DFT-r2SCAN run on BCFY3 [P-3m1] (remark: the magnetic order is undecided) finished: maximum local magnetic moment = 0.16 μB, J_s = 0.05 T, magnitude of the spin polarisation P at the Fermi energy = 9 %, energy of the lowest non-ferromagnetic order relative to the ferromagnetic state = 0.3 meV per magnetic atom